Computed values

crystal & case & method & remark & BE(Ta 4f7/2) relative to E_vac of the surface prior to adsorption (single-line experimental calibration) [eV] \\
\hline
bare α-Al2O3(0001) & Ta atom (bonded to 5 N) of intact adsorbed Ta(NMe2)5, coverage 0.73 per nm² & r²SCAN ΔSCF on r²SCAN+rVV10 geometries & its lab check passed, but had no case like this; partly dissociated, with a bond stretched by over 18%; its calibration, in a metal, may not carry over; at best metastable, as a reacted form is lower; less sure for a transition metal in a compound & 30.73 \\